Calculated properties

calcium silicon nitride (No. 122) by HSE06 → effective mass of electrons 1.14 m_e
YMn2GeSi, (100) film, about 8 Å thick, with Cr for the outermost Mn by HSE06 → calculated energy gap 0.00 eV
Ni₂HfTe₃ (No. 12), (001) surface, 7.1 Å thick film by r2SCAN → surface energy γ 0.40 J/m2
TiIrCoSi (F-43m), (110) surface, 10.4 Å film by r2SCAN (remark: not the ground state) → net magnetic moment μ 0.32 Bohr magnetons per atom
Pd13Te3 (Fd-3m), Se substituting for Te (site 1 of 2), 1 in 6 by r2SCAN → substitution energy 0.37 eV
Ba2BiTaO6 (R-3), Pd substituting for Bi, 1 in 4 by PBEsol (remark: doubtful) → substitution energy 2.49 eV
IrNb (No. 11) by PBEsol → DOS within ~0.2 eV of E_F 0.697 states/eV per atom, mean magnitude of the group velocity on the Fermi surface 4.747 10⁵ m/s
Al₂ZnAu₈ (No. 2), (001) surface, 19.8 Å thick film by PBEsol → surface energy γ 1.10 J/m2
AgAu₄Pd₄ (No. 139) by PBEsol → formation energy -0.08 eV atom⁻¹
Co3AlSi5 (C2/c) by r²SCAN+rVV10 (remark: doubtful: it includes the strain energy of another functional's geometry) → formation energy -0.40 eV atom⁻¹
As₂S₂O (No. 5) by r²SCAN+D3(BJ) (remark: doubtful: it relaxed to a cell whose proportions differ from the given one's by over 8%) → directional harmonic mean hole mass ⟨1/m_h*⟩⁻¹ 1.079 m_e
IrCuLaGe₂ (No. 119), (100) surface, 4.2 Å thick film by BEEF-vdW (remark: doubtful: it includes the strain energy of another functional's geometry) → surface energy γ 1.02 J/m2
Pd₁₁V (No. 65), (010) surface, 17.4 Å thick film by r²SCAN+SOC → DOS within ~0.2 eV of E_F 1.173 states/eV per atom
Tl₂K₄Rb₂SeCl₇ (No. 1), middle dopant pair by HSE06 → closest separation of the Se atom pair 2.406 angstrom
Sn₂GaCuO₆ (No. 146) by BEEF-vdW → DOS within ~0.4 eV of E_F 0.611 states/eV per atom
InCaCsBr₆ (No. 149), (112̄0) surface, 10.8 Å thick film by r2SCAN → calculated energy gap 2.86 eV
RhFe₂Cr (No. 139) by PBEsol (remark: doubtful) → polycrystalline longitudinal sound velocity 5.469 km/s, transverse wave speed c_T in a polycrystalline solid 3.488 km/s, Debye temperature derived from elastic moduli 501.2 K
AlRu₂Nb (No. 225), W replacing Nb (WNb), site fraction 1/8 by r2SCAN → DOS within ~0.4 eV of E_F 0.250 states/eV per atom
Zr4CoNi (I422), neutral Ni vacancy, 24-atom cell, from the pure elements by N12 (remark: doubtful: it includes the strain energy of another functional's geometry) → formation energy 2.09 eV
Bi₂Sb₂S₃Te₃ (No. 12), neutral S vacancy (VS) (6-fold site), relative to the pure elements, supercell of 30 atoms by LDA (remark: doubtful: it includes the strain energy of another functional's geometry) → formation energy 2.45 eV
Al₈C₃N₄ (No. 166), S replacing N (SN) (site 2 of 2), site fraction 1/12 by r2SCAN → lattice parameter along the a axis 3.240 angstrom, lattice parameter c 56.01 angstrom, doped-site bond distance d_avg, averaged over the 4 nearest neighbours 2.284 angstrom, relative variation of the volume per atom 2.879 %
GaBN₂ (No. 156) by PET-OMat-S (machine-learned potential) → atomic volume 8.8 Å3/atom
Au₂Nb (No. 191), Y replacing Nb (YNb), site fraction 1/9 by mBEEF → DOS within ~0.4 eV of E_F 0.319 states/eV per atom
ZnHgSSe (No. 8), N replacing S (NS) (next to 1 Hg and 3 Zn), site fraction 1/9 by HSE06 → calculated widest gap in the density of states around E_F 0.581 eV, calculated E_LUMO − E_HOMO 0.000 eV